DFT results

When [TeO(C2H4NO2)(OH)4]⁻(aq) (octahedral, singlet, ligand bound by 1 amine N; ligand, in any protonation state: glycinate) is calculated with ωB97M-V/SMD//B3LYP-D4 with no outer waters, the Te-N(amine) bond order (Wiberg) is 0.38, the Wiberg index of the tellurium–oxo bond is 0.92, the lowest Te–OH Wiberg bond index is 0.56 and the greatest Wiberg bond index from Te to a hydroxido ligand is 0.64.